Calculated properties

MS1 gives the CsLiPbSe2 (110) surface (space group C2/m) (8.6 Å slab) an ionization potential of 3.94 eV.
hybrid DFT (HSE06) predicts that a sheet of Mo2SSe2Te (remark: doubtful) has an ionization potential of 5.35 eV.
DFT (r2SCAN) predicts that the ordered Mg0.4Cd0.6S0.2Te0.8 (11-20) surface (space group R3m) (4.5 Å slab) has an ionization potential of 5.92 eV.
DFT-PBEsol gives the (11-20) surface of AuCoS2 (space group P63/mmc) (6.6 Å film) an ionization potential of 5.34 eV.
DFT (LDA) gives the CaPb4S5 (010) surface (space group Immm) (8.8 Å slab) an ionization potential of 4.69 eV.
DFT-PBEsol gives the (100) surface of LuCuO3 (space group Pnma) (6.1 Å film) an ionization potential of 6.10 eV.
DFT (r2SCAN) gives an ultrathin sheet of Hf3S2SeTe3 (space group R3) (4L) an ionization potential of 4.83 eV.
r²SCAN+D3(BJ) predicts that the Cu2AlBSe4 (100) surface (space group I-4) (13.4 Å slab) has an ionization potential of 5.65 eV.